First-principles data

an O vacancy near the interface of amorphous Al2O3 on monolayer WSe2 (2.1 Å into the amorphous Al2O3 from interface 2, at a site bonded to 3 Al) was studied in HSE06+D3(BJ) (remark: one site in one model; not converged with the cell's size; a lower structure may be missing; this method missed its lab check), where its effective electron correlation energy, U_eff, of the defect in charge state +1 equals -1.03 eV.
a C vacancy near the interface of nitrided SiO2 on the polar faces of 4H-SiC (3.8 Å into the 4H-SiC from interface 1, the Si face, (0001), of 4H-SiC against nitrided SiO2, at a site bonded to 4 Si) was studied in HSE (remark: one site in one model; this method missed its lab check), where its effective electron correlation energy, U_eff, of the defect in charge state +1 equals 0.13 eV, its effective electron correlation energy, U_eff, of the defect in charge state 0 equals 1.09 eV and its effective electron correlation energy, U_eff, of the defect in charge state -1 equals -0.18 eV.
Ta on Hf's site near the interface of amorphous HfO2 on amorphous SiO2 (0.1 Å into the amorphous HfO2 from interface 2, at a site bonded to 7 O) was studied in TASK (remark: one site in one model; includes a wider rearrangement of the stack; the same calculation in HSE06 missed its lab check), where its effective electron correlation energy, U_eff, of the defect in charge state 0 equals -0.05 eV.
Within TASK, interstitial hydrogen near the interface between amorphous La2O3 and the underlying amorphous HfO2 (distance to interface 1 = 2.6 Å, in a-HfO2, CN(O) = 1 at q = +1, CN(Hf) = 1 and CN(La) = 2 at q = -1) (remark: one site in one model; the H stays a proton, with its electrons on the stack's own atoms; not converged with the cell's size; a charge may be bound only by the small cell; its depth differs with its charge; the same calculation in HSE06 missed its lab check) is found to have an effective electron correlation energy, U_eff, of the defect in charge state 0 of -2.90 eV.